First-principles data

Formula  Symmetry  Case  Method  Result  experiment
triclinic PdAl$_8$Si$_7$O$_{28}$  P1, No. 1  -  DFT (r2SCAN)  enthalpy of formation -2.89 eV atom⁻¹  -
tetragonal Cu$_3$SbTe$_4$  I$\bar{4}$2m, No. 121  -  r2SCAN+rVV10  enthalpy of formation -0.06 eV atom⁻¹  -
monoclinic La$_2$C$_2$Te  C2/c, No. 15  -  r2SCAN+rVV10  K$_0$ 69 GPa  -
hexagonal Zr$_5$Si$_3$N  P6$_3$/mcm, No. 193  (0001)-oriented surface, slab: large  DFT (r2SCAN)  H adsorption energy (r2SCAN) -1.04 eV  -
rhombohedral ZnIn$_4$P$_4$S  R3m, No. 160  -  DFT (r2SCAN)  shear modulus G 33 GPa; modulus of elasticity in tension 85 GPa  -
zircon-type ScPO4  I41/amd  -  the study of doping limits (r2SCAN, against HSE06's band edges)  n-type dopability limit below the conduction-band minimum (CBM) 1.04 eV; p-type doping limit above the VBM 0.82 eV  -
tetragonal ordered ZnSe$_{0.2}$S$_{0.8}$  I$\bar{4}$m2, No. 119  -  DFT (r2SCAN)  shear modulus G 34 GPa; modulus of elasticity in tension 90 GPa  -
ilmenite-type zinc metatitanate  R$\bar{3}$, No. 148  -  r2SCAN+rVV10  ρ$_{calc}$ 5.24 g/cm^3; energy relative to competing phases -4 meV/atom; E$_{coh}$ 5.74 eV atom⁻¹  density = 5.12 g/cm³ (298 K)
rutile-type silica  -  -  DFT (r2SCAN)  ρ$_{calc}$ 4.27 g/cm^3; E$_{coh}$ 6.33 eV atom⁻¹  density = 4.29 g/cm³ (stishovite (rutile structure), 298 K), cohesive energy = 1809.7 kJ/mol, or 6.252 eV per atom (stishovite, 298 K, enthalpy of atomisation from thermochemical data)
monoclinic Ta$_2$Nb$_3$C$_4$  C2/m, No. 12  N interstitial  DFT (r2SCAN)  N–host binding energy for a single guest atom 1.67 eV; partial atomic volume of a single added N atom 1.7 Å3; N-induced change in net cell magnetic moment (one atom added) 0.00 μB  -
orthorhombic ZrSnO$_4$  Cmmm, No. 65  gap: HSE06, wavelength: 589, thickness: 500  an independent-particle absorption spectrum (r2SCAN, shifted to HSE06's gap)  calculated absorption onset relative to the band gap 0.71 eV; index of refraction at 589 nm 2.03; Δn at 589 nm 0.120  -
rhombohedral CaBi$_2$Te$_4$  R$\bar{3}$m, No. 166  -  r2SCAN+rVV10  surface energy weighted by Wulff facet area fractions 0.28 J/m^2; Wulff area ratio A$_{hkl}$/A$_{total}$ for the dominant form 58 %; degree of flatness of the equilibrium particle shape 3.1; elongation of the equilibrium crystal shape 1; equilibrium morphology sphericity 0.72; energy of formation for a particle 5 nanometres in size -0.620 eV atom⁻¹  -